Computed values

r2SCAN+rVV10 run on rubidium nickel oxide (RbNi3O6) [P63/mcm] finished: largest local moment = 0.78 Bohr magnetons, J_s = 0.00 T
r2SCAN+U run on manganese chloride (Mn5Cl12) [P-1] (remark: the magnetic order is undecided) finished: largest local moment = 4.32 Bohr magnetons, J_s = 0.68 T, magnitude of the spin polarisation of the Fermi-level density of states = 100 %, energy of the lowest non-ferromagnetic order relative to the ferromagnetic state = 2 meV per magnetic atom
r²SCAN run on RbKAgMgF6 [P4mm] finished: largest local moment = 0.28 Bohr magnetons, J_s = 0.00 T, energy of the lowest non-ferromagnetic order relative to the ferromagnetic state = -17 meV per magnetic atom
r2SCAN+rVV10 run on lanthanum zirconium arsenide (LaZrAs) [I4/mmm] (remark: the magnetic order is undecided) finished: largest local moment = 0.22 Bohr magnetons, J_s = 0.00 T, magnitude of the spin polarisation of the Fermi-level density of states = 0.0 %, energy of the lowest non-ferromagnetic order relative to the ferromagnetic state = -4 meV per magnetic atom